DFT results

According to r²SCAN+SOC, F6 Sr1 Zn2 [#12] has a formation energy of -3.11 eV per atom. At the WC level, a neutral Si vacancy defect (Vac_Si) in Al1 Si1 Ta4 [#124] (24-atom simulation cell) shows a density of states within about 0.4 eV of the Fermi level of 0.642 states/eV per atom. At the TM level, Mg1 Pd4 Sb1 [#12] shows a density of states within about 0.4 eV of the Fermi level of 0.393 states/eV per atom. At the DFT (PBEsol) level, the (001) surface plane of Al8 In1 [#139] (thickness t = 6.0 Å) shows a work function of 4.47 eV. At the HSE12s level, the (100) surface plane of Cu2 Mn1 Ni1 [#139] (thickness t = 5.3 Å) shows a net magnetic moment of 1.32 μB per atom. At the SCAN+rVV10 level, the (100) surface plane of Br2 Ca1 Cl1 Na1 [#63] (thickness t = 8.2 Å) shows an ionization potential of 6.51 eV. According to r²SCAN+D4, Te substituting for I (site 3 of 6) in MgI2 [P3m1] (1 in 24) has a substitution energy of 2.44 eV. According to PET-OMat-S (machine-learned potential), Al5 Co4 Ir1 [#65] has a formation energy of -0.66 eV per atom. According to rVV10, Bi1 Sb2 Sc1 Se6 [#8] has a bulk modulus of 36 GPa. At the r2SCAN meta-GGA level, Ga substituting for Au (Ga_Au) in Au2 Pd3 Sn2 [#12] (site fraction 1/8) shows a density of states within about 0.4 eV of the Fermi level of 0.339 states/eV per atom. According to r2SCAN meta-GGA, a neutral Sc vacancy (14-fold site) in Sc4Cu2GaAl [R-3m] (32-atom cell) has a density of states within about 0.4 eV of the Fermi level of 0.645 states/eV per atom. According to r2SCAN meta-GGA, ordered In₀.₂₅Ga₀.₇₅As₀.₂₅Sb₀.₇₅ [#160] has a volume of 28.9 Å³ per atom. According to DFT (PBEsol), Sb substituting for Bi (Sb_Bi) in Bi2 Pd1 [#225] (site fraction 1/16) has a density of states within about 0.4 eV of the Fermi level of 0.377 states/eV per atom. At the TASK level, HMnCl3 [P-1] (remark: not the ground state) shows a largest spin moment on one atom of 4.627 μB. At the DFT (PBEsol) level, ordered Cd₀.₈Hg₀.₂Te₀.₂S₀.₂Se₀.₆ [#6] shows a volume of 28.8 Å³ per atom. At the mBEEF level, Ca2 Se1 Si1 Te3 [#38] shows a volume of 33.3 Å³ per atom.